Task: estimate the PW91 result for a substitutional Pb impurity (Pb_Sn) in beta-Sn (space group I41/amd, No. 141) (x_Pb = 6.25%).
Answer: mean density of states in a window of roughly ±0.4 eV centred on E_F 0.533 states/eV per atom

Q: What does rSCAN give for As on the Se site (As_Se) in a sheet of VSe2 (x_As = 12.5%)?
A: The mean density of states in a window of roughly ±0.4 eV centred on E_F is 0.439 states/eV per atom, the spin polarisation near the Fermi level is 45.81 %, the total magnetic moment per cell is 3.923 μ_B and the maximum local spin moment is 1.271 μ_B.

Q: What does WC give for Sb substituting for Mo (site 2 of 2) in MoN (space group P63/mmc) (1 in 16)?
A: The mean density of states in a window of roughly ±0.4 eV centred on E_F is 0.411 states/eV per atom.

Task: estimate the vdW-DF-C09 result for a neutral S-site vacancy (V_S) (next to 3 Nb) in NbWS4 (space group P-6m2, No. 187) (24-atom supercell).
Answer: mean density of states in a window of roughly ±0.4 eV centred on E_F 0.280 states/eV per atom